Simulation summary

Formula  Case  Theory  Remark  on-site spring constant k_min of sulfur in the most compliant direction [eV/Å²]  Intermediate principal on-site spring constant k_mid of sulfur [eV/Å²]  on-site force constant of S along the stiffest direction [eV/Å²]
zinc-blende GeSi  sulfur dopant on a germanium site, ordered approximant, zero net defect charge  DFT (r2SCAN)  rough, as its electronic state depends on the k-points; rough, as a distortion around the defect is nearly unstable; sensitive to a small gap between the defect's levels  2.8  2.8  5.8